Simulation summary

Compound	Space group	System	Functional	E_f [eV]
HfTi3Cu2	P4mm	neutral Hf-on-Cu antisite (13-fold site), 24-atom cell, from the pure elements	PBEsol	1.82